Calculated properties

interstitial oxygen near the interface between amorphous HfO$_2$ and the underlying amorphous In$_3$GaZn$_2$O$_8$, depth 0.3 Å in a-In$_3$GaZn$_2$O$_8$ from interface 2, q = 0: 1 Hf, 1 In and 1 O neighbours, q = -2: 2 Hf and 1 In neighbours
functional: HISS
remark: one site in one model; shallow levels aren't counted; its depth differs with its charge
lowest-formation-energy charge state with the Fermi level at the valence band edge of amorphous In$_3$GaZn$_2$O$_8$: 0.00 e
q at E$_F$ = E$_{CBM}$ of amorphous In$_3$GaZn$_2$O$_8$: -2 e

N_O with added H near the a-Al$_2$O$_3$/a-In$_3$GaZn$_2$O$_8$ interface, 0.1 angstroms inside the In$_3$GaZn$_2$O$_8$ (amorphous) from interface 1
functional: r²SCAN
remark: one site in one model; shallow levels aren't counted; the passivant doesn't stay bonded at the defect; includes a wider rearrangement of the stack; its depth differs with its charge
lowest-formation-energy charge state with the Fermi level at the valence band edge of amorphous In$_3$GaZn$_2$O$_8$: 5 e
q at E$_F$ = E$_{CBM}$ of amorphous In$_3$GaZn$_2$O$_8$: 0.00 e